Within r2SCAN+rVV10, the reaction Si-O-H* + SiCl4 → Si-O-SiCl3* + HCl (next cycle's ligand exchange; following O-H* + SiCl4 → O-SiCl3* + HCl and then O-SiCl3* + H2O → O-SiCl2(OH)* + HCl and then O-SiCl2(OH)* + H2O → O-SiCl(OH)2* + HCl and then O-SiCl(OH)2* + H2O → O-Si(OH)3* + HCl; the grafted Si is bonded to one O of the surface) on α-cristobalite SiO2(101) with 4.9 single silanols per nm² (1.63 nm² cell) (remark: not checked against measurements) is found to have an adsorption energy before reaction (negative if bound) of -0.46 eV, a reaction energy (from the separated reactants to the separated products) of -0.17 eV, a reaction energy (from the separated reactants to the separated products, at the best site found) of -0.60 eV, a reaction energy (from the separated reactants to the adsorbed products, before desorption) of -0.58 eV and a desorption energy of the gaseous product of 0.41 eV.
Within r2SCAN+rVV10, the reaction CoCp(CO)2 → Co(C5H5)(CO)* + CO* (dissociative adsorption) on bare Cu(111) facet (0.88 nm² cell) (remark: not checked against measurements; a structure isn't fully relaxed) is found to have an adsorption energy before reaction (negative if bound) of -1.33 eV and a reaction energy (from the separated reactants to the product) of -1.54 eV.
The etch step (*N)2SiF2 + HCl(g) → (*N)SiClF2 + *NH (HCl breaking the Si-N back bond; once the site has reacted with 1 HF) on amorphous Si3N4 surface terminated with 4.3 NH2 and 4.3 NH per nm² (at the Si that starts bonded to F at 1.59, F at 1.61, N at 1.73 and N at 1.75 Å, whose 1.73 Å bond breaks, 1.16 nm² cell) was studied in RPBE//r2SCAN+rVV10 (remark: not checked against measurements; a proton is already shared or passed in the adsorbed state; one patch of a glass that a learned potential made; one site of one small amorphous model; the surface is metastable, as it has a lower form), where its adsorption energy before reaction (negative if bound) equals -0.36 eV.
Within r2SCAN+rVV10, the etch step (*Ge)2(*SiH)Ge• + CH3F(g) → (*Ge)2(*SiH)GeF + CH3(g) (the dangling bond taking F from CH3F) on Si0.5Ge0.5(100)-(2×1), with one H on each dimer atom (1.22 nm² cell) (remark: not checked against measurements; one random arrangement of the alloy) is found to have an adsorption energy before reaction (negative if bound) of -0.24 eV, a reaction energy (from the separated reactants to the separated products) of -0.08 eV, a reaction energy (from the separated reactants to the adsorbed products, before desorption) of -0.21 eV and a desorption energy of the gaseous product of 0.13 eV.